Computed values

Calculations on the aqueous cleavage of the Si-O bond of SiH(OH)2-OSiH3 (a cluster model of hydrogen silsesquioxane) by acid hydrolysis with H3O⁺ (3 further explicit waters, etchant at 1 mol/L, associative path) with ωB97M-V/SMD//B3LYP-D4 (remark: this method missed its lab check; probably too high, as the hydronium must stay beside the bond) yield an electronic part (gas phase) of the Gibbs activation barrier at 25 °C of -2.3 kJ mol⁻¹, an implicit solvation term in ΔG‡ (25 °C) of 17.8 kJ mol⁻¹, a ΔZPVE term in ΔG‡ (25 °C) of 9.3 kJ mol⁻¹, a thermal enthalpy contribution to the Gibbs free energy of activation at 25 °C of -5.7 kJ mol⁻¹ and an entropy term (-TΔS) of the free energy barrier at 25 °C of 64.9 kJ mol⁻¹.
Calculations on the aqueous cleavage of the Hf-N bond of Hf(OH)3-NH2 (a cluster model of the oxidised surface of a nitride of Hf) by acid hydrolysis with H3O⁺ (3 further explicit waters, etchant at 1 mol/L, hydrolysis) with ωB97M-V/SMD//B3LYP-D4 (remark: this method missed its lab check; the metal has fewer neighbors than in many solids, so may react far more easily than its film; the metal may hold too few waters; ωB97M-V's barriers on metals are below measured ones) yield an electronic part (gas phase) of the Gibbs activation barrier at 25 °C of 95.5 kJ mol⁻¹, an implicit solvation term in ΔG‡ (25 °C) of -35.9 kJ mol⁻¹, a ΔZPVE term in ΔG‡ (25 °C) of -6.0 kJ mol⁻¹, a thermal enthalpy contribution to the Gibbs free energy of activation at 25 °C of 0.5 kJ mol⁻¹ and an entropy term (-TΔS) of the free energy barrier at 25 °C of -1.7 kJ mol⁻¹.
With ωB97M-V/SMD//B3LYP-D4, we obtain for the aqueous cleavage of the Ge-H bond of GeH(GeH3)2-H (a cluster model of germanium) by NH3 (3 further explicit waters, etchant at 1 mol/L, direct path with no adduct) (remark: this method missed its lab check; ωB97M-V's barriers for Ge and SiGe are far above those from measured etch rates) an electronic part (gas phase) of the Gibbs activation barrier at 25 °C of 174.4 kJ mol⁻¹, an implicit solvation term in ΔG‡ (25 °C) of -48.4 kJ mol⁻¹, a ΔZPVE term in ΔG‡ (25 °C) of -7.8 kJ mol⁻¹, a thermal enthalpy contribution to the Gibbs free energy of activation at 25 °C of -2.2 kJ mol⁻¹ and an entropy term (-TΔS) of the free energy barrier at 25 °C of 58.3 kJ mol⁻¹.
With ωB97M-V/SMD//B3LYP-D4, we obtain for the Si–O bond-breaking reaction in the etching of SiO2 by aqueous OH⁻ with N(CH3)4⁺, modeled by the SiF3-OSi(OH)3 cluster (3 further explicit waters, etchant at 1 mol/L, its parts already together, associative path) (remark: this method missed its lab check) an electronic part (gas phase) of the Gibbs activation barrier at 25 °C of 174.9 kJ mol⁻¹, an implicit solvation term in ΔG‡ (25 °C) of -105.9 kJ mol⁻¹, a ΔZPVE term in ΔG‡ (25 °C) of -8.1 kJ mol⁻¹, a thermal enthalpy contribution to the Gibbs free energy of activation at 25 °C of -7.7 kJ mol⁻¹ and an entropy term (-TΔS) of the free energy barrier at 25 °C of 16.1 kJ mol⁻¹.
With ωB97M-V/SMD//B3LYP-D4, we obtain for the oxidation of the Ga–As bond in the GaAs cluster model Ga(OH)2(H2O)-AsH2 by H2O2 in aqueous solution (1 further explicit water, etchant at 1 mol/L, multistep oxidation) (remark: this method missed its lab check; B3LYP-D4 and ωB97M-V disagree, so the saddle may be misplaced; probably too high, as this functional overestimates saddles with a long O-O bond; the metal has fewer neighbors than in many solids, so may react far more easily than its film; the metal may hold too few waters; ωB97M-V's barriers on metals are below measured ones) an electronic part (gas phase) of the Gibbs activation barrier at 25 °C of 30.6 kJ mol⁻¹, an implicit solvation term in ΔG‡ (25 °C) of 36.4 kJ mol⁻¹, a ΔZPVE term in ΔG‡ (25 °C) of -0.3 kJ mol⁻¹, a thermal enthalpy contribution to the Gibbs free energy of activation at 25 °C of -1.2 kJ mol⁻¹ and an entropy term (-TΔS) of the free energy barrier at 25 °C of 51.7 kJ mol⁻¹.
With ωB97M-V/SMD//B3LYP-D4, we obtain for the aqueous cleavage of the Si-N bond of Si(OH)3-NH2 (a cluster model of silicon nitride) by NH2OH (by its O) (3 further explicit waters, etchant at 1 mol/L, associative path) (remark: this method missed its lab check; ωB97M-V's Si-N barriers are far below those from measured etch rates) an electronic part (gas phase) of the Gibbs activation barrier at 25 °C of 0.4 kJ mol⁻¹, an implicit solvation term in ΔG‡ (25 °C) of -29.0 kJ mol⁻¹, a ΔZPVE term in ΔG‡ (25 °C) of 22.4 kJ mol⁻¹, a thermal enthalpy contribution to the Gibbs free energy of activation at 25 °C of -5.3 kJ mol⁻¹ and an entropy term (-TΔS) of the free energy barrier at 25 °C of 61.9 kJ mol⁻¹.
Calculations on HF2⁻-mediated Si–N bond breaking in the Si(OH)2F-NHSiH3 cluster model of silicon nitride in water (3 further explicit waters, etchant at 1 mol/L, associative path) with ωB97M-V/SMD//B3LYP-D4 (remark: this method missed its lab check; ωB97M-V's Si-N barriers are far below those from measured etch rates) yield an electronic part (gas phase) of the Gibbs activation barrier at 25 °C of -113.8 kJ mol⁻¹, an implicit solvation term in ΔG‡ (25 °C) of 81.0 kJ mol⁻¹, a ΔZPVE term in ΔG‡ (25 °C) of 10.6 kJ mol⁻¹, a thermal enthalpy contribution to the Gibbs free energy of activation at 25 °C of -4.2 kJ mol⁻¹ and an entropy term (-TΔS) of the free energy barrier at 25 °C of 62.3 kJ mol⁻¹.
With ωB97M-V/SMD//B3LYP-D4, we obtain for the aqueous cleavage of the Ga-O bond of Ga(OH)2(H2O)-OSn(OH)3 (a cluster model of an oxide of In, Ga, Zn or Sn, such as IGZO or ITO) by H2O2 (keeping its O-O bond) (3 further explicit waters, etchant at 1 mol/L, a path on which the metal first binds the new group) (remark: this method missed its lab check; the metal has fewer neighbors than in many solids, so may react far more easily than its film; the metal may hold too few waters; ωB97M-V's barriers on metals are below measured ones; forms with a further bridge, which can be much lower, were left out) an electronic part (gas phase) of the Gibbs activation barrier at 25 °C of 79.6 kJ mol⁻¹, an implicit solvation term in ΔG‡ (25 °C) of -20.7 kJ mol⁻¹, a ΔZPVE term in ΔG‡ (25 °C) of -0.8 kJ mol⁻¹, a thermal enthalpy contribution to the Gibbs free energy of activation at 25 °C of -1.5 kJ mol⁻¹ and an entropy term (-TΔS) of the free energy barrier at 25 °C of 2.7 kJ mol⁻¹.
With ωB97M-V/SMD//B3LYP-D4, we obtain for the aqueous cleavage of the In-O bond of In(OH)2(H2O)-OZn(OH)(H2O)2 (a cluster model of an oxide of In, Ga, Zn or Sn, such as IGZO or ITO) by HF (3 further explicit waters, etchant at 1 mol/L, a path on which the metal first binds the new group) (remark: this method missed its lab check; the metal has fewer neighbors than in many solids, so may react far more easily than its film; the metal may hold too few waters; ωB97M-V's barriers on metals are below measured ones; forms with a further bridge, which can be much lower, were left out) an electronic part (gas phase) of the Gibbs activation barrier at 25 °C of 20.1 kJ mol⁻¹, an implicit solvation term in ΔG‡ (25 °C) of 23.1 kJ mol⁻¹, a ΔZPVE term in ΔG‡ (25 °C) of -2.5 kJ mol⁻¹, a thermal enthalpy contribution to the Gibbs free energy of activation at 25 °C of -1.9 kJ mol⁻¹ and an entropy term (-TΔS) of the free energy barrier at 25 °C of 3.4 kJ mol⁻¹.
With ωB97M-V/SMD//B3LYP-D4, we obtain for the aqueous cleavage of the Si-O bond of Si(OH)2-O in the ring Si(OH)2O(Si(OH)2O)3 (a cluster model of SiO2) by water (helped by H3PO4) (3 further explicit waters, etchant at 1 mol/L, associative path) (remark: this method missed its lab check) an electronic part (gas phase) of the Gibbs activation barrier at 25 °C of 91.6 kJ mol⁻¹, an implicit solvation term in ΔG‡ (25 °C) of -23.9 kJ mol⁻¹, a ΔZPVE term in ΔG‡ (25 °C) of -0.9 kJ mol⁻¹, a thermal enthalpy contribution to the Gibbs free energy of activation at 25 °C of -5.9 kJ mol⁻¹ and an entropy term (-TΔS) of the free energy barrier at 25 °C of 14.6 kJ mol⁻¹.
With ωB97M-V/SMD//B3LYP-D4, we obtain for the aqueous cleavage of the Si-O bond of Si(OH)2(O⁻)-OSiH3 (a cluster model of SiO2 in an alkali) by OH⁻ (3 further explicit waters, etchant at 1 mol/L, associative path) (remark: this method missed its lab check; continuum solvation is poor at so high a charge) an electronic part (gas phase) of the Gibbs activation barrier at 25 °C of 181.7 kJ mol⁻¹, an implicit solvation term in ΔG‡ (25 °C) of -198.4 kJ mol⁻¹, a ΔZPVE term in ΔG‡ (25 °C) of 12.8 kJ mol⁻¹, a thermal enthalpy contribution to the Gibbs free energy of activation at 25 °C of -3.8 kJ mol⁻¹ and an entropy term (-TΔS) of the free energy barrier at 25 °C of 61.1 kJ mol⁻¹.
Calculations on the aqueous cleavage of the Ge-S bond of Ge(OH)3-SGeH3 (a cluster model of sulfur-passivated germanium) by HF (3 further explicit waters, etchant at 1 mol/L, associative path) with ωB97M-V/SMD//B3LYP-D4 (remark: this method missed its lab check; a lower path may exist) yield an electronic part (gas phase) of the Gibbs activation barrier at 25 °C of 33.9 kJ mol⁻¹, an implicit solvation term in ΔG‡ (25 °C) of 6.0 kJ mol⁻¹, a ΔZPVE term in ΔG‡ (25 °C) of -6.2 kJ mol⁻¹, a thermal enthalpy contribution to the Gibbs free energy of activation at 25 °C of 3.7 kJ mol⁻¹ and an entropy term (-TΔS) of the free energy barrier at 25 °C of 42.5 kJ mol⁻¹.
With ωB97M-V/SMD//B3LYP-D4, we obtain for the aqueous cleavage of the Si-O bond of SiF3-OSi(OH)3 (a cluster model of SiO2) by NH2O⁻ (3 further explicit waters, etchant at 1 mol/L, associative path) (remark: this method missed its lab check) an electronic part (gas phase) of the Gibbs activation barrier at 25 °C of 54.3 kJ mol⁻¹, an implicit solvation term in ΔG‡ (25 °C) of 1.8 kJ mol⁻¹, a ΔZPVE term in ΔG‡ (25 °C) of -5.7 kJ mol⁻¹, a thermal enthalpy contribution to the Gibbs free energy of activation at 25 °C of -2.4 kJ mol⁻¹ and an entropy term (-TΔS) of the free energy barrier at 25 °C of 5.9 kJ mol⁻¹.
With ωB97M-V/SMD//B3LYP-D4, we obtain for the Si-O bond-breaking step in wet etching of SiO2 (modeled by the Si(OH)3-OSiF3 cluster) by liquid water (3 further explicit waters, in pure water, associative path) (remark: this method missed its lab check) an electronic part (gas phase) of the Gibbs activation barrier at 25 °C of 17.5 kJ mol⁻¹, an implicit solvation term in ΔG‡ (25 °C) of -5.3 kJ mol⁻¹, a ΔZPVE term in ΔG‡ (25 °C) of 9.9 kJ mol⁻¹, a thermal enthalpy contribution to the Gibbs free energy of activation at 25 °C of -4.7 kJ mol⁻¹ and an entropy term (-TΔS) of the free energy barrier at 25 °C of 56.1 kJ mol⁻¹.
With ωB97M-V/SMD//B3LYP-D4, we obtain for the aqueous cleavage of the Si-N bond of Si(OPO(OH)2)(OH)2-NHSiH3 (a cluster model of nitride in phosphoric acid) by F⁻ (3 further explicit waters, etchant at 1 mol/L, associative path) (remark: this method missed its lab check; ωB97M-V's Si-N barriers are far below those from measured etch rates) an electronic part (gas phase) of the Gibbs activation barrier at 25 °C of 128.1 kJ mol⁻¹, an implicit solvation term in ΔG‡ (25 °C) of -88.4 kJ mol⁻¹, a ΔZPVE term in ΔG‡ (25 °C) of -6.1 kJ mol⁻¹, a thermal enthalpy contribution to the Gibbs free energy of activation at 25 °C of -2.7 kJ mol⁻¹ and an entropy term (-TΔS) of the free energy barrier at 25 °C of 6.9 kJ mol⁻¹.
With ωB97M-V/SMD//B3LYP-D4, we obtain for HF2⁻-mediated Si–N bond breaking in the Si(OH)3-NHSiF3 cluster model of silicon nitride in water (3 further explicit waters, etchant at 1 mol/L, associative path) (remark: this method missed its lab check; a lower path may exist; ωB97M-V's Si-N barriers are far below those from measured etch rates) an electronic part (gas phase) of the Gibbs activation barrier at 25 °C of -56.9 kJ mol⁻¹, an implicit solvation term in ΔG‡ (25 °C) of 65.2 kJ mol⁻¹, a ΔZPVE term in ΔG‡ (25 °C) of 10.3 kJ mol⁻¹, a thermal enthalpy contribution to the Gibbs free energy of activation at 25 °C of 0.8 kJ mol⁻¹ and an entropy term (-TΔS) of the free energy barrier at 25 °C of 52.9 kJ mol⁻¹.
With ωB97M-V/SMD//B3LYP-D4, we obtain for the breaking of the Hf-O bond in a cluster model of HfO2, Hf(OH)3-OHf(OH)3, on reaction with NH3 in the aqueous phase (3 further explicit waters, etchant at 1 mol/L, a path on which the metal first binds the new group) (remark: this method missed its lab check; the metal has fewer neighbors than in many solids, so may react far more easily than its film; the metal may hold too few waters; ωB97M-V's barriers on metals are below measured ones; forms with a further bridge, which can be much lower, were left out) an electronic part (gas phase) of the Gibbs activation barrier at 25 °C of 85.6 kJ mol⁻¹, an implicit solvation term in ΔG‡ (25 °C) of -22.8 kJ mol⁻¹, a ΔZPVE term in ΔG‡ (25 °C) of 2.5 kJ mol⁻¹, a thermal enthalpy contribution to the Gibbs free energy of activation at 25 °C of -3.1 kJ mol⁻¹ and an entropy term (-TΔS) of the free energy barrier at 25 °C of 5.9 kJ mol⁻¹.
With ωB97M-V/SMD//B3LYP-D4, we obtain for the aqueous cleavage of the Si-O bond of Si(OH)2(O⁻)-OSiH3 (a cluster model of SiO2 in an alkali) by HF2⁻ (3 further explicit waters, etchant at 1 mol/L, associative path) (remark: this method missed its lab check; continuum solvation is poor at so high a charge) an electronic part (gas phase) of the Gibbs activation barrier at 25 °C of 16.9 kJ mol⁻¹, an implicit solvation term in ΔG‡ (25 °C) of 32.9 kJ mol⁻¹, a ΔZPVE term in ΔG‡ (25 °C) of 1.4 kJ mol⁻¹, a thermal enthalpy contribution to the Gibbs free energy of activation at 25 °C of -2.6 kJ mol⁻¹ and an entropy term (-TΔS) of the free energy barrier at 25 °C of 7.8 kJ mol⁻¹.
Calculations on the Si-O bond-breaking step in wet etching of SiO2 (modeled by the Si(OH)F2-OSiH3 cluster) by liquid water (3 further explicit waters, in pure water, associative path) with ωB97M-V/SMD//B3LYP-D4 (remark: this method missed its lab check) yield an electronic part (gas phase) of the Gibbs activation barrier at 25 °C of 2.8 kJ mol⁻¹, an implicit solvation term in ΔG‡ (25 °C) of -16.2 kJ mol⁻¹, a ΔZPVE term in ΔG‡ (25 °C) of 8.2 kJ mol⁻¹, a thermal enthalpy contribution to the Gibbs free energy of activation at 25 °C of -2.5 kJ mol⁻¹ and an entropy term (-TΔS) of the free energy barrier at 25 °C of 48.9 kJ mol⁻¹.
With ωB97M-V/SMD//B3LYP-D4, we obtain for the Ti-O bond-breaking step in wet etching of TiO2 (modeled by the Ti(OH)3-OTi(OH)3 cluster) by liquid water (3 further explicit waters, in pure water, hydrolysis) (remark: this method missed its lab check; the metal has fewer neighbors than in many solids, so may react far more easily than its film; the metal may hold too few waters; ωB97M-V's barriers on metals are below measured ones; forms with a further bridge, which can be much lower, were left out) an electronic part (gas phase) of the Gibbs activation barrier at 25 °C of -30.2 kJ mol⁻¹, an implicit solvation term in ΔG‡ (25 °C) of 18.5 kJ mol⁻¹, a ΔZPVE term in ΔG‡ (25 °C) of 7.2 kJ mol⁻¹, a thermal enthalpy contribution to the Gibbs free energy of activation at 25 °C of -4.3 kJ mol⁻¹ and an entropy term (-TΔS) of the free energy barrier at 25 °C of 55.2 kJ mol⁻¹.
With ωB97M-V/SMD//B3LYP-D4, we obtain for the aqueous cleavage of the Si-O bond of Si(CH=CH2)(OH)2-OSiH3 (a cluster model of a low-k film or a silane's monolayer) by HF2⁻ (3 further explicit waters, etchant at 1 mol/L, associative path) (remark: this method missed its lab check) an electronic part (gas phase) of the Gibbs activation barrier at 25 °C of -108.5 kJ mol⁻¹, an implicit solvation term in ΔG‡ (25 °C) of 85.4 kJ mol⁻¹, a ΔZPVE term in ΔG‡ (25 °C) of 14.3 kJ mol⁻¹, a thermal enthalpy contribution to the Gibbs free energy of activation at 25 °C of -3.7 kJ mol⁻¹ and an entropy term (-TΔS) of the free energy barrier at 25 °C of 62.0 kJ mol⁻¹.
With ωB97M-V/SMD//B3LYP-D4, we obtain for the aqueous cleavage of the W-O bond of WO2(OH)-OWO2OH (a cluster model of WO3) by HF2⁻ with NH4⁺ (3 further explicit waters, etchant at 1 mol/L, its parts already together, a path on which the metal first binds the new group) (remark: this method missed its lab check; the metal has fewer neighbors than in many solids, so may react far more easily than its film; the metal may hold too few waters; ωB97M-V's barriers on metals are below measured ones; forms with a further bridge, which can be much lower, were left out) an electronic part (gas phase) of the Gibbs activation barrier at 25 °C of 31.2 kJ mol⁻¹, an implicit solvation term in ΔG‡ (25 °C) of 20.6 kJ mol⁻¹, a ΔZPVE term in ΔG‡ (25 °C) of -3.8 kJ mol⁻¹, a thermal enthalpy contribution to the Gibbs free energy of activation at 25 °C of -0.6 kJ mol⁻¹ and an entropy term (-TΔS) of the free energy barrier at 25 °C of 1.6 kJ mol⁻¹.
Calculations on Ga-O bond cleavage by HCl in aqueous solution in Ga(OH)2(H2O)-OIn(OH)2(H2O) (a cluster model for In, Ga, Zn or Sn oxides such as IGZO or ITO) (3 further explicit waters, etchant at 1 mol/L, its parts already together, a path on which the metal first binds the new group) with ωB97M-V/SMD//B3LYP-D4 (remark: this method missed its lab check; rough, as its top isn't a saddle; the metal has fewer neighbors than in many solids, so may react far more easily than its film; the metal may hold too few waters; ωB97M-V's barriers on metals are below measured ones; forms with a further bridge, which can be much lower, were left out) yield an electronic part (gas phase) of the Gibbs activation barrier at 25 °C of 8.1 kJ mol⁻¹, an implicit solvation term in ΔG‡ (25 °C) of 29.2 kJ mol⁻¹, a ΔZPVE term in ΔG‡ (25 °C) of -3.4 kJ mol⁻¹, a thermal enthalpy contribution to the Gibbs free energy of activation at 25 °C of -0.8 kJ mol⁻¹ and an entropy term (-TΔS) of the free energy barrier at 25 °C of 0.4 kJ mol⁻¹.
With ωB97M-V/SMD//B3LYP-D4, we obtain for the reaction in which the F⁻ anion in water splits the Si–N bond of Si(OH)-NH at one vertex of a Si4(NH)6 cage mimicking silicon nitride (all other vertices bearing H) (3 further explicit waters, etchant at 1 mol/L, associative path) (remark: this method missed its lab check; ωB97M-V's Si-N barriers are far below those from measured etch rates) an electronic part (gas phase) of the Gibbs activation barrier at 25 °C of -76.7 kJ mol⁻¹, an implicit solvation term in ΔG‡ (25 °C) of 54.9 kJ mol⁻¹, a ΔZPVE term in ΔG‡ (25 °C) of 8.9 kJ mol⁻¹, a thermal enthalpy contribution to the Gibbs free energy of activation at 25 °C of -6.4 kJ mol⁻¹ and an entropy term (-TΔS) of the free energy barrier at 25 °C of 71.2 kJ mol⁻¹.